Within r2SCAN+rVV10, C14H16N2O6S2 in P21/c is found to have a splitting of the top two valence bands of 0.00 eV.
Sc3Ni2Ir in P4/mmm was studied in DFT (r2SCAN), where its atomic volume equals 15.9 Å³ per atom.
CoIr5Ga6 in Cmmm was studied in DFT (r2SCAN), where its Fermi-level density of states g(EF) in the presence of SOC equals 0.25 per eV per atom.
Within DFT (r2SCAN), HfTi2Ni2Pd2As4 in Pm is found to have a second-order elastic constant C11 of 197 GPa, a second-order elastic constant C12 of 108 GPa, a second-order elastic constant C13 of 95.2 GPa, a second-order elastic constant C22 of 218 GPa, a second-order elastic constant C23 of 114 GPa and a second-order elastic constant C33 of 258 GPa.
Y8As3PSe4 in R-3m was studied in DFT (r2SCAN), where its closest Y–P contact distance equals 2.79 Å, its closest Y–As contact distance equals 2.84 Å and its closest Y–Se contact distance equals 2.94 Å.
GeSb3 in R-3m was studied in r2SCAN+rVV10 (remark: metallic, and in good metals electrons carry most of the heat), where its ratio of bulk modulus to shear modulus equals 3.07, its longitudinal elastic wave velocity (vl) equals 2.91 km s⁻¹, its shear-wave speed cs equals 1.38 km s⁻¹, its mean sound speed equals 1.56 km s⁻¹, its Debye temperature equals 152 K and its κ_min equals 0.34 W m-1 K-1.
Within DFT (r2SCAN), Ag2Au5Sb in Cmmm is found to have an avg. Bader charge (Ag) of 0.24 e, an avg. Bader charge (Au) of -0.20 e and an avg. Bader charge (Sb) of 0.52 e.
Sr4ZnN in C2/m was studied in r2SCAN+rVV10, where its n(Zn 3d) per atom summed over filled states equals 10, its Zn 3d-band center vs. EF (occupied states) equals -7.27 eV, its n(N 2p) per atom summed over filled states equals 4.9 and its N 2p-band center vs. EF (occupied states) equals -2.04 eV.
Na2MnV2S6 in C2/m was studied in DFT (r2SCAN), where its average QTAIM atomic volume of Na equals 9.3 Å^3, its average QTAIM atomic volume of Mn equals 9.4 Å^3, its average QTAIM atomic volume of V equals 9.5 Å^3 and its average QTAIM atomic volume of S equals 27.2 Å^3.
Within DFT (r2SCAN), K2LaPuO4 in P2/m is found to have an energy above the ground-state hull of 3 meV atom⁻¹, a cohesive energy (E_coh) of 5.32 eV atom⁻¹, a mass per unit volume of 6.07 g cm⁻³ and a formation energy with SOC of -2.781 eV atom⁻¹.
Within DFT (r2SCAN), Hf2CTe in P63/mmc is found to have an atomic volume of 17.6 Å³ per atom.
Mg2NbN3 in C2/m was studied in DFT (r2SCAN), where its electron effective mass along a direction 3° from [10−1] equals 1.3 m_e and its conduction-band effective mass normal to that direction equals 0.34 m_e.
MnScF5 in C2/c was studied in r2SCAN+U (remark: elastically unstable), where its second-order elastic constant C46 equals 7.6 GPa.
Within r2SCAN+rVV10, C23H13Cl2NO in P-1 is found to have an absolute value of the nuclear quadrupole coupling constant of nitrogen of 3.83 MHz and a highest ν_NQR(N) of 2.91 MHz.
CsIn2NpCl6 in R3 was studied in r2SCAN+rVV10, where its energy offset ΔE to the next same-spin valence band equals 0.12 eV and its energy separation between the spin-up and spin-down valence-band maxima equals 1.22 eV.
Within DFT (r2SCAN), Ta3Mn2Fe in P4/mmm is found to have a density of states at the Fermi level of 0.57 per eV per atom.
CuRhIrS4 in Imma was studied in DFT (r2SCAN), where its average interband ε₂ between 800 and 2500 nm equals 9.1.
Y5SeS5 in C2/m was studied in DFT (r2SCAN), where its second-order elastic constant C46 equals -1.5 GPa.
Cu2AuAl in I-4m2 was studied in DFT (r2SCAN), where its closest Cu–Al contact distance equals 2.67 Å and its closest Cu–Au contact distance equals 2.67 Å.
Within DFT (r2SCAN), TiNiIr in P63/mmc is found to have an average interband ε₂ between 800 and 2500 nm of 26.
Hf2GaC in R3m was studied in DFT (r2SCAN), where its second-order elastic constant C11 equals 309 GPa, its second-order elastic constant C12 equals 75.6 GPa, its second-order elastic constant C13 equals 68.0 GPa, its second-order elastic constant C33 equals 276 GPa, its second-order elastic constant C44 equals 89.8 GPa and its second-order elastic constant C14 equals -1.6 GPa.
Within DFT (r2SCAN), Mg2Pd3In in P-3m1 is found to have a real part of the relative permittivity at 633 nm of -8.4 and an imaginary part of the dielectric constant at a wavelength of 633 nm of 4.7.
Tl2CoI4 in P21/m was studied in r2SCAN+U+rVV10, where its energy above the ground-state hull equals 0.0 meV atom⁻¹, its mass per unit volume equals 5.99 g cm⁻³ and its formation energy with SOC equals -0.475 eV atom⁻¹.
TbPdSb2 in P4/nmm was studied in DFT (r2SCAN), where its imaginary part of the interband dielectric function at 3 eV equals 13 and its imaginary part of the interband dielectric function at 5 eV equals 7.1.